DFT results

1. InGaZnO4 in a low-density amorphous state at 5.24 g/cm³, In atom (bonded to 6 O; 3.36 Å from the defect) (the higher in coupling of 2 such) at an O vacancy holding two H (charge 0; as two H on metals; the missing O was bonded to 2 Ga and 1 Zn; nearest metals Ga at 1.9 Å, Zn at 2.1 Å, Ga at 2.2 Å, In at 3.4 Å and Ga at 3.7 Å): HSE06 on r²SCAN geometries (remark: such values missed their lab check, which had only other elements; a learned potential made the glass) C_Q (e²qQ/h) of ¹¹⁵In -277 MHz